{"compound": "H interstitial in amorphous InGaZnO4 (cooling rate 3 K/ps)", "method": "HISS", "remark": "a learned potential made the glass; not checked against measurements; some of its traps are shallow in r2SCAN, and may ionise in a larger cell", "site-to-site variation (standard deviation) of the +1/-1 defect level [eV]": 0.18, "standard deviation among sites of the charge-state transition level (+1/-1), after any energetically downhill hop in either charge state [eV]": 0.18}
{"compound": "V_O in a-In-Ga-Zn-O (In:Ga:Zn = 3:2:1)", "method": "r2SCAN", "remark": "a learned potential made the glass; not checked against measurements; the RPA puts such levels lower in energy; some of its traps are shallow in r2SCAN, and may ionise in a larger cell", "site-to-site variation (standard deviation) of the +2/0 defect level [eV]": 0.31, "standard deviation among sites of the charge-state transition level (+2/0), after any energetically downhill hop in either charge state [eV]": 0.28, "σ of the (+2/0) transition level over sites, same site for both charge states [eV]": 0.29}
{"compound": "Cl on O's site in amorphous In-Ga oxide (In:Ga = 1:2)", "method": "HSE06", "remark": "a learned potential made the glass; not checked against measurements; some of its traps are shallow in r2SCAN, and may ionise in a larger cell", "site-to-site variation (standard deviation) of the +1/-1 defect level [eV]": 0.23}
{"compound": "O vacancy binding two H atoms in amorphous In-Ga-Zn-O (In:Ga:Zn = 1:3:2)", "method": "DD-PBE0", "remark": "a learned potential made the glass; not checked against measurements", "site-to-site variation (standard deviation) of the +2/0 defect level [eV]": 0.24, "standard deviation among sites of the charge-state transition level (+2/0), after any energetically downhill hop in either charge state [eV]": 0.34}
{"compound": "F-for-O substitution in amorphous In-Ga oxide with 1 In to every 1 Ga", "method": "HISS", "remark": "a learned potential made the glass; not checked against measurements; some sites trap no further electrons; some of its traps are shallow in r2SCAN, and may ionise in a larger cell", "site-to-site variation (standard deviation) of the +1/-1 defect level [eV]": 0.34}
{"compound": "N_O in amorphous In-Ga-Zn-O (In:Ga:Zn = 2:3:1)", "method": "HISS", "remark": "a learned potential made the glass; not checked against measurements, and a related check on crystals missed", "site-to-site variation (standard deviation) of the +1/-1 defect level [eV]": 0.31, "site-to-site standard deviation of the charge transition level ε(+1/-1) relative to the VBM [eV]": 0.29}
{"compound": "H_O (one H on an O site) in amorphous In-Ga-Zn oxide with In:Ga:Zn = 3:1:1", "method": "HSE06 (relaxed in HSE06)", "remark": "a learned potential made the glass; not checked against measurements; the RPA puts such levels lower in energy; leaves out sites that trap nothing; some of its traps are shallow in r2SCAN, and may ionise in a larger cell", "site-to-site variation (standard deviation) of the +1/-1 defect level [eV]": 0.34, "standard deviation among sites of the charge-state transition level (+1/-1), after any energetically downhill hop in either charge state [eV]": 0.30}
{"compound": "V_O in a-In-Ga-Zn-O (In:Ga:Zn = 1:3:6)", "method": "HISS", "remark": "a learned potential made the glass; not checked against measurements; some of its traps are shallow in r2SCAN, and may ionise in a larger cell", "site-to-site variation (standard deviation) of the +2/0 defect level [eV]": 0.37, "standard deviation among sites of the charge-state transition level (+2/0), after any energetically downhill hop in either charge state [eV]": 0.36, "σ of the (+2/0) transition level over sites, same site for both charge states [eV]": 0.35}
{"compound": "interstitial oxygen in amorphous indium gallium zinc oxide (In:Ga:Zn = 10:1:1)", "method": "r2SCAN", "remark": "a learned potential made the glass; not checked against measurements, and a related check on crystals missed", "site-to-site variation (standard deviation) of the 0/-2 defect level [eV]": 0.17, "site-to-site standard deviation of the charge transition level ε(0/-2) relative to the VBM [eV]": 0.17}
{"compound": "interstitial oxygen in amorphous indium gallium zinc oxide (In:Ga:Zn = 2:1:3)", "method": "HISS", "remark": "a learned potential made the glass; not checked against measurements, and a related check on crystals missed", "site-to-site variation (standard deviation) of the 0/-2 defect level [eV]": 0.29, "site-to-site standard deviation of the charge transition level ε(0/-2) relative to the VBM [eV]": 0.25}
{"compound": "interstitial O in amorphous In-Zn oxide (In:Zn = 1:2)", "method": "HSE06", "remark": "a learned potential made the glass; not checked against measurements, and a related check on crystals missed", "site-to-site variation (standard deviation) of the 0/-2 defect level [eV]": 0.25, "site-to-site standard deviation of the charge transition level ε(0/-2) relative to the VBM [eV]": 0.23}
{"compound": "two H sitting in one O vacancy of amorphous In2O3", "method": "HSE06 (relaxed in HSE06)", "remark": "a learned potential made the glass; not checked against measurements; the RPA puts such levels lower in energy", "site-to-site variation (standard deviation) of the +2/0 defect level [eV]": 0.25}
{"compound": "interstitial H in amorphous In-Ga-Zn oxide (In:Ga:Zn = 2:1:2)", "method": "HSE06", "remark": "a learned potential made the glass; not checked against measurements; the RPA puts such levels lower in energy; some of its traps are shallow in r2SCAN, and may ionise in a larger cell", "site-to-site variation (standard deviation) of the +1/-1 defect level [eV]": 0.24, "standard deviation among sites of the charge-state transition level (+1/-1), after any energetically downhill hop in either charge state [eV]": 0.23}
{"compound": "interstitial O in amorphous In-Ga-Zn oxide (In:Ga:Zn = 1:1:2)", "method": "HSE06", "remark": "a learned potential made the glass; not checked against measurements, and a related check on crystals missed", "site-to-site variation (standard deviation) of the 0/-2 defect level [eV]": 0.24, "site-to-site standard deviation of the charge transition level ε(0/-2) relative to the VBM [eV]": 0.27}
{"compound": "substitutional H on an O site in amorphous indium zinc oxide (In/Zn = 5/1)", "method": "HSE06", "remark": "a learned potential made the glass; not checked against measurements; the RPA puts such levels lower in energy; leaves out sites that trap nothing; some of its traps are shallow in r2SCAN, and may ionise in a larger cell", "site-to-site variation (standard deviation) of the +1/-1 defect level [eV]": 0.30, "standard deviation among sites of the charge-state transition level (+1/-1), after any energetically downhill hop in either charge state [eV]": 0.23}
{"compound": "interstitial hydrogen in amorphous indium gallium zinc oxide (In:Ga:Zn = 2:2:1)", "method": "r2SCAN", "remark": "a learned potential made the glass; not checked against measurements; the RPA puts such levels lower in energy; some of its traps are shallow in r2SCAN, and may ionise in a larger cell", "site-to-site variation (standard deviation) of the +1/-1 defect level [eV]": 0.24, "standard deviation among sites of the charge-state transition level (+1/-1), after any energetically downhill hop in either charge state [eV]": 0.24}
{"compound": "hydrogen interstitial (H_i) in amorphous In-Ga oxide with In:Ga = 1:5", "method": "DD-PBE0", "remark": "a learned potential made the glass; not checked against measurements", "standard deviation of ε(+1/-1) across sites (hydride only for q = -1) [eV]": 0.20}
{"compound": "interstitial hydrogen in amorphous indium gallium zinc oxide (In:Ga:Zn = 1:2:1)", "method": "HISS", "remark": "a learned potential made the glass; not checked against measurements", "standard deviation of ε(+1/-1) across sites (hydride only for q = -1) [eV]": 0.27}
{"compound": "N-for-O substitution in amorphous In-Zn oxide with 1 In to every 5 Zn", "method": "r2SCAN", "remark": "a learned potential made the glass; not checked against measurements, and a related check on crystals missed", "site-to-site variation (standard deviation) of the +1/-1 defect level [eV]": 0.18, "site-to-site standard deviation of the charge transition level ε(+1/-1) relative to the VBM [eV]": 0.21}
{"compound": "N_O in amorphous In-Ga-Zn-O (In:Ga:Zn = 5:1:6)", "method": "DD-PBE0", "remark": "a learned potential made the glass; not checked against measurements, and a related check on crystals missed", "site-to-site variation (standard deviation) of the +1/-1 defect level [eV]": 0.31, "site-to-site standard deviation of the charge transition level ε(+1/-1) relative to the VBM [eV]": 0.31}
{"compound": "hydrogen interstitial (H_i) in amorphous Ga-Zn oxide with Ga:Zn = 1:5", "method": "HSE06 (relaxed in HSE06)", "remark": "a learned potential made the glass; not checked against measurements; the RPA puts such levels lower in energy", "standard deviation of ε(+1/-1) across sites (hydride only for q = -1) [eV]": 0.22}
{"compound": "two H sitting in one O vacancy of amorphous Ga2O3", "method": "DD-PBE0", "remark": "a learned potential made the glass; not checked against measurements", "site-to-site variation (standard deviation) of the +2/0 defect level [eV]": 0.09, "standard deviation among sites of the charge-state transition level (+2/0), after any energetically downhill hop in either charge state [eV]": 0.12}
{"compound": "N_O in amorphous In-Ga-Zn-O (In:Ga:Zn = 4:2:3)", "method": "DD-PBE0", "remark": "a learned potential made the glass; not checked against measurements, and a related check on crystals missed; a single hole may be bound too weakly", "site-to-site variation (standard deviation) of the +1/0 defect level [eV]": 0.22, "site-to-site variation (standard deviation) of the 0/-1 defect level [eV]": 0.39, "site-to-site standard deviation of the charge transition level ε(+1/0) relative to the VBM [eV]": 0.22, "site-to-site standard deviation of the charge transition level ε(0/-1) relative to the VBM [eV]": 0.40}
{"compound": "an O vacancy in amorphous In-Zn oxide (In:Zn = 1:1)", "method": "DD-PBE0", "remark": "a learned potential made the glass; not checked against measurements; leaves out sites that trap nothing; some of its traps are shallow in r2SCAN, and may ionise in a larger cell", "site-to-site variation (standard deviation) of the +2/0 defect level [eV]": 0.37, "standard deviation among sites of the charge-state transition level (+2/0), after any energetically downhill hop in either charge state [eV]": 0.31, "σ of the (+2/0) transition level over sites, same site for both charge states [eV]": 0.28}
{"compound": "interstitial hydrogen in amorphous indium gallium zinc oxide (In:Ga:Zn = 1:4:1)", "method": "HISS", "remark": "a learned potential made the glass; not checked against measurements", "standard deviation of ε(+1/-1) across sites (hydride only for q = -1) [eV]": 0.30}
{"compound": "oxygen interstitial (O_i) in amorphous In-Zn oxide with In:Zn = 2:1", "method": "r2SCAN", "remark": "a learned potential made the glass; not checked against measurements, and a related check on crystals missed", "site-to-site variation (standard deviation) of the 0/-2 defect level [eV]": 0.17, "site-to-site standard deviation of the charge transition level ε(0/-2) relative to the VBM [eV]": 0.16}
{"compound": "N-for-O substitution in amorphous In-Ga oxide with 3 In to every 1 Ga", "method": "HSE06", "remark": "a learned potential made the glass; not checked against measurements, and a related check on crystals missed", "site-to-site variation (standard deviation) of the +1/-1 defect level [eV]": 0.23, "site-to-site standard deviation of the charge transition level ε(+1/-1) relative to the VBM [eV]": 0.25}
{"compound": "interstitial H in amorphous In-Ga oxide (In:Ga = 2:1)", "method": "r2SCAN", "remark": "a learned potential made the glass; not checked against measurements; the RPA puts such levels lower in energy", "standard deviation of ε(+1/-1) across sites (hydride only for q = -1) [eV]": 0.20}
{"compound": "hydrogen interstitial (H_i) in amorphous Ga-Zn oxide with Ga:Zn = 1:1", "method": "HSE06", "remark": "a learned potential made the glass; not checked against measurements; the RPA puts such levels lower in energy; some of its traps are shallow in r2SCAN, and may ionise in a larger cell", "site-to-site variation (standard deviation) of the +1/-1 defect level [eV]": 0.15, "standard deviation among sites of the charge-state transition level (+1/-1), after any energetically downhill hop in either charge state [eV]": 0.14}
{"compound": "interstitial H in amorphous Ga-Zn oxide (Ga:Zn = 1:2)", "method": "r2SCAN", "remark": "a learned potential made the glass; not checked against measurements; the RPA puts such levels lower in energy; some of its traps are shallow in r2SCAN, and may ionise in a larger cell", "site-to-site variation (standard deviation) of the +1/-1 defect level [eV]": 0.16, "standard deviation among sites of the charge-state transition level (+1/-1), after any energetically downhill hop in either charge state [eV]": 0.17}
{"compound": "F on O's site in amorphous In-Ga-Zn oxide (In:Ga:Zn = 4:1:1)", "method": "HSE06 (relaxed in HSE06)", "remark": "a learned potential made the glass; not checked against measurements; some sites trap no further electrons; some of its traps are shallow in r2SCAN, and may ionise in a larger cell", "site-to-site variation (standard deviation) of the +1/-1 defect level [eV]": 0.36}
{"compound": "interstitial hydrogen in amorphous indium gallium zinc oxide (In:Ga:Zn = 2:1:1)", "method": "HISS", "remark": "a learned potential made the glass; not checked against measurements", "standard deviation of ε(+1/-1) across sites (hydride only for q = -1) [eV]": 0.19}